Computed values

HSE06 on r2SCAN geometries run on non-crystalline InGaZnO₄, Ga atom (bonded to 5 O; 3.15 Å from the defect) at an O vacancy (charge +2; the missing O was bonded to 2 Ga and 1 Zn; nearest metals Zn at 1.6 Å, Ga at 2.3 Å, Ga at 2.3 Å, Ga at 2.6 Å and Ga at 3.2 Å) (remark: such values missed their lab check; a learned potential made the glass) finished: C_Q(⁷¹Ga) = -18.0 MHz